| crystal | space group | functional | result |
|---|---|---|---|
| InAl3N3As | P3m1 | optB88-vdW | density of states within about 0.2 eV of the Fermi energy 0.114 states/eV per atom |
| La2C | P-3m1 | PBEsol | density of states within about 0.2 eV of the Fermi energy 0.695 states/eV per atom; mean Fermi velocity ⟨vF⟩ 3.569 10⁵ m/s; orientationally averaged unscreened plasma frequency 3.221 eV; intraband plasma frequency ωp (E ∥ ab) 3.377 eV; c-axis Drude plasma frequency 2.884 eV; ρ0λ averaged over transport directions 21.10 10⁻¹⁶ Ω m² |